Calculated properties

With r2SCAN+rVV10, we obtain for the reaction [C4H9O3P]H* + MoO2Cl2 → [C4H9O3P]MoO2Cl* + HCl at a full inhibitor layer of butylphosphonic acid (bound by BuPO3H2 + OH* → PC4H10O3* + H2O; 3.3 per nm²) on a-HfO₂ slab with 6.7 surface OH per nm² (lateral cell area: 1.19 nm²) (remark: not checked against measurements; an unconfirmed saddle; one patch of a glass that a learned potential made) an ETS relative to the separated reactants of -0.02 eV and an activation barrier from the adsorbed state of 0.75 eV. With DFT (r2SCAN), we obtain for a Zn atom (bonded to 5 O; to 4 O without the defect; 2.95 Å from the defect) at an O vacancy holding one H (charge +1; as H on metal; the missing O was bonded to 2 In and 2 Zn; nearest metals Zn at 2.0 Å, In at 2.3 Å, Zn at 2.4 Å, In at 2.5 Å and Zn at 2.9 Å) in a-InGaZnO (In:Ga:Zn = 5:1:6) (remark: not checked against measurements; a learned potential made the glass; without the cell's charged background, about 0.2 eV higher per unit of positive charge; with the core hole its sign may differ) an initial-state chemical shift of the Zn 1s binding energy from its mean in the defect-free film of -0.10 eV and a Zn 1s BE shift (initial state only, same atom, defective minus pristine) of -0.09 eV. With CCSD(T)//ωB97X-D3(BJ), we obtain for the gas-phase dissociative ionization e⁻ + IrMeF2 → IrMeF + F⁺ + 2 e⁻ (remark: not checked against measurements; a ground state's spin is unsure) a thermochemical onset at 0 K of 21.84 eV. Calculations on the reaction Al(Me-amd)I* → Al(Me-amd)* + I* on Al/Ir-terminated IrAl(110) (Me-amd: N,N'-dimethylacetamidinate) with rev-vdW-DF2 yield a dTS(Al-I), breaking bond of 3.11 angstrom, an imaginary frequency of the transition state (magnitude, rigid slab) of 32 cm-1, a net QTAIM charge on the adsorbate in the transition state of 0.81 e and a ΔE_ZPE‡ for the forward reaction of -0.01 eV.